Simulation summary

## (1 0 0)-oriented HfZrAg surface (P4/nmm), 4.6 Å slab
GGA-PBEsol results
work function: 3.61 eV

## (1 1 0)-oriented Zr2MoCu surface (P4/mmm), 7.1 Å slab
r2SCAN meta-GGA results
density of states N(E) averaged over approximately EF ± 0.2 eV: 1.007 states/eV per atom